First-principles data

compound  space group  case  theory  remark  result
LiB13C2  Imma  (011) surface, ending in Li over 2 B  r2SCAN  -  outer atoms move out from slab middle (Li) -0.19 Å
Ba₅SnTe₆ (barium tin telluride)  C2/m  In on the Sn site (In_Sn)  r2SCAN+rVV10 with HSE06 band edges  -  unpaired electrons (charge +1) 0.00; unpaired electrons (charge 0) 1; unpaired electrons (charge -1) 0.00
ordered Sc₀.₁₂₅Ga₀.₈₇₅N  Cm  -  r2SCAN  -  energy above hull 71 meV/atom; cohesive energy 4.66 eV/atom; density 5.70 g/cm³
m-ZrO₂  -  Sc-Ga pair (Sc_Zr–Ga_Zr)  PBE0  the host may rearrange around Ga_Zr–Sc_Zr(0)  binding energy (positive if they attract) (Ga_Zr(0) + Sc_Zr(0) → Ga_Zr–Sc_Zr(0)) 1.59 eV
ordered Zr₁.₅Ti₀.₅Bi  Immm  (1 0 1) face, top layer a half-occupied layer of Bi, then Zr  r2SCAN  -  work function 3.93 eV
AgInS2  Pna21  Ni on In's site, in the growth that favours it most  r2SCAN with HSE06 band edges  further charges may be stable  formation energy with Fermi level in mid gap 0.86 eV
Ni₀.₁₂₅Mg₀.₈₇₅WO₄  P2/c  substitutionally disordered alloy  HSE06  -  calculated band gap 4.62 eV
Au₃ScO₆ (gold scandium oxide)  P1̄  O monovacancy (V_O), Wyckoff 2i, x = 0.32, y = 0.65, z = 0.67, at equilibrium with the decomposition phases  r2SCAN with HSE06 band edges  further charges may be stable  formation energy with Fermi level in mid gap 1.75 eV
c-Si  -  Cl-Se pair (Clᵢ–Se_Si)  HSE06  -  net spin moment (charge +1) 0 μB; net spin moment (charge 0) 1 μB
4H-SiC  P6₃mc  complex formed by vanadium on the Si site and Si on the C site  HSE06  -  transition level above valence band (+3/+2) 0.17 eV; transition level below conduction band (+3/+2) 2.97 eV; transition level above valence band (+2/+1) 0.72 eV; transition level below conduction band (+2/+1) 2.42 eV; transition level above valence band (+1/0) 1.36 eV; transition level below conduction band (+1/0) 1.78 eV
ordered SnTe₀.₂Se₀.₈  I4  (1 0 0) face, top layer Se, then Sn  r2SCAN+rVV10  -  surface energy 0.35 J/m2
Ag2In2TeS3  C2  (20-1) surface, ending in S over In, from the bulk band edges  HSE06  -  ionization energy 6.10 eV
BiAlSe₃ (bismuth aluminum selenide)  Ama2  -  r2SCAN+rVV10  -  exfoliation energy 12.0 meV/Å²; exfoliation energy 31 meV/atom; exfoliation energy from a better stacking 15.4 meV/Å²
LiMg₄Os₂H₁₃ (lithium magnesium osmium hydride)  P6₃/mmc  Mg self-interstitial (Mgᵢ), in equilibrium with the host's decomposition products  r2SCAN with HSE06 band edges  further charges may be stable  formation energy with Fermi level in mid gap -0.79 eV
Ti₈O₁₅ (titanium oxide)  P1̄  (0 0 1) face, top layer O, then Ti₂O  r2SCAN+U  -  tensile surface stress averaged over directions 1.5 N/m
Au0.492Rh0.508  Fm-3m  random alloy  r2SCAN  -  mixing energy 164.5 meV/atom; interaction parameter 0.658 eV per shared site; density 15.9 g/cm³; volume above Vegard's law 0.4 %
YSc₅N₆ (yttrium scandium nitride)  C2/m  Mg on the Y site (Mg_Y)  r2SCAN with HSE06 band edges  -  transition level above valence band (0/-1) 0.00 eV; transition level below conduction band (0/-1) 0.95 eV
In₃PO₄  P6₃  O self-interstitial (Oᵢ)  r2SCAN with HSE06 band edges  further charges may be stable  zero phonon line (electron capture at charge -1) 0.60 eV; relaxation energy (electron capture at charge -1) 0.46 eV; mean phonon energy (electron capture at charge -1) 37 meV; classical barrier to nonradiative capture (electron capture at charge -1) 0.01 eV
BaAl₂(P₂O₇)₂  P1̄  H interstitial (Hᵢ), Δμ at the growth limit of lowest defect ΔH_f  r2SCAN with HSE06 band edges  -  formation energy with Fermi level at valence band top (charge +1) -2.02 eV; formation energy with Fermi level at valence band top (charge -1) 6.46 eV; formation energy with Fermi level at valence band top (charge -2) 14.62 eV
Cu₂HgSnSeS₃  Cm  N on the S site (N_S), position 2a, x/a = 0.89, y/b = 0, z/c = 0.77  r2SCAN with HSE06 band edges  -  transition level above valence band (0/-1) 0.05 eV; transition level below conduction band (0/-1) 0.57 eV
Nb₂CrB₂ (niobium chromium boride)  P4/mbm  (1 0 0) face, top layer B, then Nb  r2SCAN  -  work function 4.05 eV
Fe-Al compound Fe₅Al₈  I4̄3m  neutral Al monovacancy (V_Al), 24g position, fractional coordinates 0.19, 0.19, 0.46, Al-rich chemical potential  r2SCAN  -  unrelaxed formation energy 1.75 eV; change of net moment 0.0 μB
Pu-Fe-Al compound Pu₄Fe₃Al₁₆  P4/mmm  -  r2SCAN  -  volume 17.8 Å³/atom
X1-Lu₂SiO₅  -  (0 0 1) face, top layer O, then a half-occupied layer of Lu₂Si₂O₂, O, O and O, from the bulk band edges  r2SCAN  -  ionization energy 8.07 eV
Ta3Ni2Si  Fd-3m  (110) surface, ending in half a plane of Ni over Ta2Ni2Si  r2SCAN  -  work function 4.22 eV
Rb₅LiO₂Te  P4/mmm  O on the Te site (O_Te)  r2SCAN+rVV10 with HSE06 band edges  -  emission width at 300 K (electron capture at charge +1) 0.38 eV
sellaite (MgF₂)  -  Mg self-interstitial (Mgᵢ)  HSE06  further charges may be stable  transition level above valence band (+2/0) 8.04 eV; transition level below conduction band (+2/0) 1.44 eV
BaGeOF₄  Pbcm  N on the O site (N_O)  HSE06  -  transition level above valence band (+1/0) 0.93 eV; transition level below conduction band (+1/0) 5.35 eV; transition level above valence band (0/-1) 3.03 eV; transition level below conduction band (0/-1) 3.24 eV
6H-SrIrO₃  C2/c  migration of the O vacancy, path: the easiest that leads in all three directions  r2SCAN on a learned potential's paths  -  migration barrier in all three directions 1.86 eV
okayamalite (Ca₂SiB₂O₇)  -  N on the O site (N_O), 8f position, fractional coordinates 0.08, 0.18, 0.81, synthesis conditions most favouring the defect  r2SCAN with HSE06 band edges  -  formation energy with Fermi level in mid gap 1.45 eV
SrLa3O4Se3  Amm2  (100) surface, ending in half a plane of SrOSe over La  r2SCAN  -  outer atoms move out from slab middle (Sr) -0.04 Å; outer atoms move out from slab middle (O) -0.06 Å; outer atoms move out from slab middle (Se) -0.10 Å
Na2PdF4  P21/c  (100) surface, ending in Na over 2 F, from the bulk band edges  r2SCAN  -  ionization energy 4.97 eV